Simulation summary

Formula & Symmetry & System & Theory & Theoretical E_gap [eV] \\
\hline
RbCl2F & P4/mmm & +0.5% uniaxial strain along [100] & vdW-DF-C09 & 1.98 \\
ScTa₂Ru₃ intermetallic & P4/mmm & - & DFT (PBEsol) & 0.00 \\
Ti₂TaSn intermetallic & Cmcm & - & HSE03 & 0.00 \\
LuNi₂Si₂ (lutetium nickel silicide) & I4/mmm & - & HSE03+SOC & 0.00 \\
Na₂PbCl₄ (sodium lead chloride) & Cmmm & - & DD-RSH-CAM & 6.13 \\
CsIn4I5 & I4/m & - & RS-DDH & 2.89 \\
CsNaPdH2 & I4mm & +0.75% biaxial strain in the (001) plane & DFT-LDA & 0.35 \\
HgMg₄S₂Se₃ & R3m & - & DD-r²SCANH & 2.32 \\